First-principles data

| Compound | Space group | Case | Functional | Remark | Formation enthalpy [eV] |
|---|---|---|---|---|---|
| ordered Sc0.5Ga0.5N | R-3m | neutral vacancy on the Sc sublattice, 28-atom supercell, referenced to the pure elements | WC | doubtful: it includes the strain energy of another functional's geometry | 8.9 |
| BaFe2Se3 | Cmcm | neutral Ba vacancy, 24-atom cell, from the pure elements | LDA | - | 4.0 |
| PbCl2 | Fm-3m | neutral Cu interstitial, 24-atom cell, Cl-rich | GGA-PBE | doubtful: it includes the strain energy of another functional's geometry | 2.5 |
| ScGe2SbTe5 | P3m1 | neutral vacancy on the Sb sublattice, 36-atom supercell, referenced to the pure elements | LDA | - | 1.3 |
| Ta5NbN3 | Cm | neutral native Ta interstitial, 27-atom supercell, referenced to the pure elements | LDA | doubtful: it includes the strain energy of another functional's geometry | 8.0 |
| SnSSe | P6_3mc | neutral vacancy on the Se sublattice, +1.6% biaxial epitaxial strain on (0001) (ordered-phase indexing), 24-atom simulation cell, elemental phases as reference | PBE+D3 | - | 1.3 |
| Y2Sc2InN5 | R3m | neutral antisite Sc on the Y sublattice (site 1 of 2), 30-atom supercell, referenced to the pure elements | MACE-MPA-0 (machine-learned potential) | - | -0.4 |
| NaGdO2 | I41/amd | neutral O vacancy, 32-atom cell, from the pure elements | GGA-PBE | - | 6.3 |
| Pd2Si (palladium silicide) | P31m | neutral vacancy on the Si sublattice (site 1 of 2), 27-atom cell, Si-rich growth conditions | PET-MAD-S 1.6 (machine-learned potential) | - | 1.9 |
| ordered SnGe0.5Si1.5N4 | Pm | neutral vacancy on the N sublattice (site 7 of 8), 28-atom supercell, referenced to the pure elements | PBE+D3(BJ) | doubtful: it includes the strain energy of another functional's geometry | 1.2 |
| TiMoCo6 | P-6m2 | neutral vacancy on the Co sublattice (site 1 of 2), 24-atom supercell, referenced to the pure elements | r²SCAN+rVV10 | doubtful: it includes the strain energy of another functional's geometry | 0.9 |
| TaNbO5 | Immm | neutral vacancy on the Ta sublattice, 42-atom supercell, referenced to the pure elements | GGA-PBE | doubtful | 16.6 |